1. W3MoTe2Se6 (space group P-6m2), at 300 K: r²SCAN+rVV10 phonon frequency below which 50% of the heat is carried 64 cm-1, phonon frequency below which 90% of the heat is carried 107 cm-1
2. MgRuO4 (magnesium ruthenium oxide) (space group P21/c): r²SCAN rms displacement of O along the a axis at 298 K 0.076 Å, r.m.s. amplitude of vibration of oxygen parallel to the b axis at 298 K 0.080 Å, O c-axis RMS displacement at 298 K 0.076 Å
3. ordered Ba0.5Sr0.5S (space group R-3m), at T = 600 K: r²SCAN+rVV10 lattice thermal conductivity κL 2.8 W/m·K, isotopically pure κph 2.9 W/m·K, phonon thermal conductivity κph in grains of size 100 nm 2.0 W/m·K, lattice contribution to the thermal diffusivity 2.1 mm²/s, isochoric volumetric heat capacity 1.37 MJ/(m³ K), anharmonic phonon linewidth as a percentage of phonon frequency (weighted by heat capacity) 3.9
4. Ca3SbP (space group Pnma), at T = 300 K: r²SCAN+rVV10 phonon frequency below which 50% of the heat is carried 80 cm-1, phonon frequency below which 90% of the heat is carried 238 cm-1
5. ordered CuGa0.5Al0.5S2 (space group I-42m), CB electrons: HSE06 + spin-orbit coupling absolute Seebeck coefficient S(T = 900 K) at doping level N = 1e+18 cm⁻³ -477 uV/K, absolute Seebeck coefficient S(T = 900 K) at doping level N = 1e+19 cm⁻³ -285 uV/K, absolute Seebeck coefficient S(T = 900 K) at doping level N = 1e+20 cm⁻³ -142 uV/K
6. tapiolite FeTa2O6, at T = 300 K: r²SCAN+U phonon frequency below which 50% of the heat is carried 70 cm-1, phonon frequency below which 90% of the heat is carried 249 cm-1
7. Sb4Te3 (space group R-3m), at 300 K: r²SCAN+rVV10 (remark: metallic, and in good metals electrons carry most of the heat; the lattice part leaves out scattering by electrons, so may be too high) lattice thermal conductivity along the a axis 2.1 W/m·K, lattice thermal conductivity along the b axis 2.1 W/m·K, phonon thermal conductivity parallel to c 0.61 W/m·K
8. ordered PbZr0.75Ti0.25O3 (space group Cm): r²SCAN (remark: signs depend on the cell's orientation) electro-optic tensor element r31 2.52 pm/V, electro-optic tensor element r51 -1.98 pm/V, electro-optic tensor element r13 1.23 pm/V, electro-optic tensor element r21 0.93 pm/V
9. CaLaAgTe3 (calcium lanthanum silver telluride) (space group P21/m): HSE high-frequency relative permittivity 7.95, index of refraction (n) 2.82, birefringence δ 0.236, sub-gap reflectivity R 0.227, optical polarizability 31.1 Å³ per formula unit
10. ordered CdSnAs1.5P0.5 (space group C2), hole carriers: r²SCAN + spin-orbit coupling (remark: The undoped crystal's own electrons and holes change the coefficient by 10 μV/K or more up to 10¹⁸ per cm³ at 300 K, up to 10¹⁹ at 600 K and up to 10¹⁹ at 900 K, and the second set's often at heavier doping and lower temperature too. Those values, of which some even have their sign reversed, hang on the gap, and on giving electrons and holes the same relaxation time. r2SCAN usually makes a gap too narrow. HSE06 gives these bands a gap of 0.50 eV) peak τ-scaled power factor σS²/τ at 300 K under the constraint abs(S) ≥ 100 μV K⁻¹ 6.8 ×10¹⁰ W/(m K² s), peak τ-scaled power factor σS²/τ at 600 K under the constraint abs(S) ≥ 100 μV K⁻¹ 30 ×10¹⁰ W/(m K² s)
11. BaMgO2 (space group P3121), holes: r²SCAN + spin-orbit coupling (remark: The holes are so heavy that they may hop rather than move in bands, which the calculation assumes) peak τ-scaled power factor σS²/τ at 300 K 9.7 ×10¹⁰ W/(m K² s), peak τ-scaled power factor σS²/τ at 600 K 11 ×10¹⁰ W/(m K² s), peak τ-scaled power factor σS²/τ at 900 K 11 ×10¹⁰ W/(m K² s)
12. AgAsSe3F6 (space group C2/m): r²SCAN+rVV10 percentage change in lattice constant a for a volume change of 1% 0.33, per cent change in b-axis length for a unit-cell volume change of 1 per cent 0.40, Δc/c0 in percent at a ΔV/V0 of 1% 0.27
13. Cu2CdSnTe3S (space group Cm): r²SCAN+rVV10 ⟨ωph⟩ 132 cm-1, Debye temperature θD from the average phonon frequency 252 K, maximum phonon gap 72 cm-1, vibrational zero-point energy 24.5 meV atom⁻¹, isochoric specific heat capacity (298 K) 0.247 J/g·K
14. AgInZrS4 (space group Imma), at 300 K: r²SCAN cubic anharmonic force as a percentage of the harmonic force at classical thermal displacements 22, percent 4-phonon contribution to τ⁻¹ of heat-carrying phonons 17, percentage contribution of tunneling to thermal conductivity 20
15. Li2RhF6 (space group P42/mnm): r²SCAN (remark: has imaginary modes) most negative vibrational frequency of the lattice -483 cm-1
16. CaGeVO5 (space group C2/c): r²SCAN+U and HSE06 (remark: has imaginary modes) high-frequency relative permittivity 4.32, index of refraction (n) 2.08, birefringence δ 0.306, sub-gap reflectivity R 0.123, optical polarizability 11.9 Å³ per formula unit, highest longitudinal-optic (LO) polar mode frequency 885 cm-1
17. Ag3GeF7 (space group Cm): r²SCAN convex hull distance ΔE_hull 26 meV atom⁻¹, energy of cohesion 3.56 eV/atom, ρ_calc 5.73 g/cc
18. LaAuOS (space group Cmme), at T = 600 K: r²SCAN lattice thermal conductivity κL 1.9 W/m·K, isotopically pure κph 1.9 W/m·K, phonon thermal conductivity κph in grains of size 100 nm 1.6 W/m·K, lattice contribution to the thermal diffusivity 0.90 mm²/s, isochoric volumetric heat capacity 2.06 MJ/(m³ K), anharmonic phonon linewidth as a percentage of phonon frequency (weighted by heat capacity) 6.5
19. Zn(IO3)(OH) (space group Cc): r²SCAN powder SHG coefficient 2.64 pm/V, maximum SHG coefficient d for parallel pump and harmonic polarizations 3.89 pm/V, Miller coefficient 0.206 pm/V
20. SrSnVF6 (strontium tin vanadium fluoride) (space group P-31c): HSE high-frequency relative permittivity 2.63, index of refraction (n) 1.62, birefringence δ 0.023, sub-gap reflectivity R 0.056, optical polarizability 12.1 Å³ per formula unit
21. Sr3EuRhO6 (strontium europium rhodium oxide) (space group R-3c): r²SCAN and HSE06 total (electronic + ionic) dielectric constant 14
22. Y2Ag2Te3Se (space group Cm): r²SCAN+rVV10 and r²SCAN maximum thickness-shear-mode (TSM) coupling coefficient k² 1.7 %, maximum effective transverse piezoelectric coefficient e31,f 0.51 C/m2, maximum piezoelectric energy-harvesting figure of merit (FOM) 1.8 GPa
23. Li2Si2O5 (space group Pbcn): r²SCAN vibrational free energy at 50 K 95 meV atom⁻¹, vibrational free energy at 100 K 95 meV atom⁻¹, vibrational free energy at 200 K 89 meV atom⁻¹, vibrational free energy at 298 K 78 meV atom⁻¹, vibrational free energy at 600 K 15 meV atom⁻¹, vibrational free energy at 1000 K -121 meV atom⁻¹
24. LiCo(SO4)F (space group P-1): HSE high-frequency relative permittivity 2.55, index of refraction (n) 1.60, birefringence δ 0.039, sub-gap reflectivity R 0.053, optical polarizability 7.20 Å³ per formula unit